{"compound": "2Ha-TaSe2", "method": "r²SCAN+rVV10", "net magnetic moment [μB per atom]": 0.0}
{"compound": "MnCuAu2", "space_group": "No. 139", "method": "DFT-r2SCAN", "plasma frequency [eV]": 6.22, "rms Fermi velocity [×10⁵ m/s]": 8.61, "resistivity times mean free path [×10⁻¹⁶ Ω m²]": 11.3, "lowest plasma frequency [eV]": 6.11, "highest plasma frequency [eV]": 6.27, "resistivity times mean free path along best axis [×10⁻¹⁶ Ω m²]": 11.1}
{"compound": "BaLa4S5", "space_group": "No. 12", "method": "r²SCAN+rVV10", "reflectance (450 nm) [%]": 14, "reflectance (550 nm) [%]": 15, "reflectance (633 nm) [%]": 38, "reflectance (650 nm) [%]": 46}
{"compound": "IrPt2Sn4", "space_group": "No. 166", "method": "DFT-r2SCAN", "interband ε2 (0.5 eV)": 27, "interband ε2 (0.75 eV)": 23, "interband ε2 (1 eV)": 36, "interband ε2 (1.25 eV)": 22, "interband ε2 (1.5 eV)": 17, "interband ε2 (2 eV)": 13}
{"compound": "YRhF7", "space_group": "No. 14", "method": "r²SCAN shifted to the HSE06 gap", "computed onset above band gap [eV]": 0.01, "onset of direct absorption at 10 per μm [eV]": 2.37, "direct absorption at 589 nm [per μm]": 0.00, "efficiency of an ideal solar cell 0.5 μm thick by direct absorption [%]": 10.0}
{"compound": "TlNiAlF6", "space_group": "No. 149", "method": "r²SCAN+U", "net magnetic moment [μB per atom]": 0.2}
{"compound": "CuAgAu6", "space_group": "No. 123", "method": "DFT-r2SCAN", "volume [Å³ per atom]": 17}
{"compound": "VMoNi4", "space_group": "No. 12", "method": "DFT-r2SCAN", "field gradient Vzz (V) [×10²¹ V/m²]": 0.54, "field gradient's asymmetry (V)": 0.20, "quadrupole coupling size (V) [MHz]": 0.683, "highest NQR line (V) [MHz]": 0.146, "field gradient Vzz (Mo) [×10²¹ V/m²]": 4.86, "field gradient's asymmetry (Mo)": 0.79}